DFT results

Task: estimate the PBEsol ΔSCF on r2SCAN+rVV10 geometries result for a surface Zr atom (bonded to 6 O, and to O of the adsorbate; 1.1 Å below the adsorbate-free surface's top heavy atom) beside reacted MeOH (split into CH3O (on Zr) and H (on O)) on ZrO₂(001) (monoclinic, clean surface) (adsorbate coverage of 0.93 per nm²) (remark: its lab check passed, but had no case like this; the surface is metastable, as it has a lower form; other products may be lower; less sure for a transition metal in a compound).
Answer: zirconium 3d5/2 core-electron binding energy shift (ΔCEBE) from the same level in the substrate 0.33 eV

Q: What does PBEsol ΔSCF on r2SCAN+rVV10 geometries give for a Zr atom (in Cl3Zr; bonded to 3 Cl, and to 3 N of the surface) of the adsorbed product of the step N-H* + ZrCl4 → N-ZrCl3* + HCl on TiN(111) with NH adsorbed at 100% of the lattice positions that the next N atoms would occupy (adsorbate coverage of 1.08 per nm²) (remark: not checked against measurements; an idealized termination; the product may have lower forms; less sure for a transition metal in a compound)?
A: The shift in Zr 3d5/2 core ionisation energy (binding energy plus adsorbate-free surface work function) relative to zirconium attached to 4 Cl in ZrCl₄ gas is -5.62 eV.